Calculated properties

cubic Li₃Pd₄Sc [Im-3m, no. 229] / DFT-PBEsol / formation energy: -0.55 eV/atom
TiAg2Au [I4/mmm] / optB88-vdW (remark: doubtful: it includes the strain energy of another functional's geometry) / formation energy: -0.04 eV/atom
monoclinic Ge₄TiV [C2/m, no. 12] / BEEF-vdW / formation energy: -0.14 eV/atom
tetragonal SeTa₂ [P4/nmm, no. 129], [100] axis strained uniaxially by +2.4% / HSE06+D3(BJ) (remark: without LO-TO splitting) / highest zone-center phonon frequency: 232 cm-1
CsBeP [P63/mmc] / DFT-r2SCAN / volume: 24.4 Å³/atom
tetragonal La₂O₄Zn [I4/mmm, no. 139] / PET-OMat-S (machine-learned potential) / bulk modulus: 122 GPa
rhombohedral Al₅As₂Ga₂Sb₅ [R3m, no. 160] / DFT-HSE06 / volume: 27.4 Å³/atom
MgZnIn4O8 [F-43m], -2.25% uniaxial strain along [111] / DFT-PBEsol / energy relative to the unstrained cell: 3.670 meV/atom / uniaxial stress, positive in tension: -4.029 GPa
Pb3STe2 [P-3m1] / DFT (LDA) / volume: 29.3 Å³/atom
MgAg2SiTe4 [I-4] / DFT-PBEsol / calculated smallest direct gap: 0.833 eV
In3BiTe4 [I4/mmm] / DFT-HSE06 / lowest optical phonon at the zone centre (negative if imaginary): 30.00 cm⁻¹
trigonal NaRhS₂ [P-3m1, no. 164] / vdW-DF-cx / formation energy: -0.96 eV/atom